optB88-vdW//rev-vdW-DF2 gives the reaction Ir(MeCp)(cod)* → Ir(cyclo[C(CH2)CHCHCHCH])(cod)* + H* on Ir(111) precovered with 5.6 NH per nm² (1.61 nm² cell, cod: 1,5-cyclooctadiene) (remark: the same calculation in rev-vdW-DF2 missed its lab check on clean surfaces' barriers; the layer has a lower arrangement that the search missed; the barrier may be too high, as the path starts above the reactants' lowest state; the search may have missed a lower arrangement of the layer; any barrier to entering the layer is left out) an apparent activation energy relative to the gas-phase reactant of 0.09 eV.

RPBE//rev-vdW-DF2 gives the reaction Rh(acac)(CO)2* → Rh(acac)(CO)* + CO* on Rh(211) precovered with 7.3 CO per nm² (1.78 nm² cell, acac: acetylacetonate) an apparent activation energy relative to the gas-phase reactant of 1.58 eV.

rev-vdW-DF2 predicts that the reaction Ru(C6H6)(chd)* → Ru(chd)* + C6H6* on Ru(10-15) precovered with 11.8 H per nm² (1.69 nm² cell, chd: 1,3-cyclohexadiene) (remark: this method missed its lab check on clean surfaces' barriers) has an apparent activation energy relative to the gas-phase reactant of -2.30 eV.

r2SCAN+rVV10//rev-vdW-DF2 predicts that the reaction MoH2(EtCp)2* → MoH2(cyclo[C(CH2CH2)CHCHCHCH])(EtCp)* + H* on Mo(110) precovered with 9.1 NH per nm² (simulation cell of 1.75 nm² in the surface plane) (remark: the same calculation in rev-vdW-DF2 missed its lab check on clean surfaces' barriers; the layer has a lower arrangement that the search missed; the program warned about an electronic state; the layer rearranges into a higher form than its reference, and a lower one may exist) has an apparent activation energy relative to the gas-phase reactant of -1.66 eV and a difference in gas-referenced transition-state energy between the covered and clean surfaces (covered − clean) of 2.84 eV.

rev-vdW-DF2 predicts that the reaction Si2Cl6* → SiCl2SiCl3* + Cl* on Si-terminated tetragonal MoSi2(112) precovered with 16.9 Si per nm² (1.24 nm² cell) (remark: this method missed its lab check on clean surfaces' barriers; the layer has a lower arrangement that the search missed; the surface itself rearranges; counts from the reactant's rearranged layer; DFT didn't follow the whole path) has an apparent activation energy relative to the gas-phase reactant of -0.44 eV.

rev-vdW-DF2 gives the reaction Al(CH3CH(CH2)CH3)3* → Al(CH3CH(CH2)CH3)2* + CH3CH(CH2)CH3* on Al/Ni-terminated NiAl(110) precovered with 1.2 iPr-amd per nm² (1.64 nm² cell, iPr-amd: N,N'-diisopropylacetamidinate) (remark: this method missed its lab check on clean surfaces' barriers; getting through the layer probably has a higher barrier) an apparent activation energy relative to the gas-phase reactant of -0.24 eV.

RPBE//rev-vdW-DF2 gives the reaction Al(CH3CH(CH2)CH3)3* → Al(CH3CH(CH2)CH3)2* + CH3CH(CH2)CH3* on Al-terminated RuAl(100) precovered with 1.9 CH3CH(CH2)CH3 per nm² (1.61 nm² cell) (remark: any barrier to entering the layer is left out) an apparent activation energy relative to the gas-phase reactant of 1.73 eV.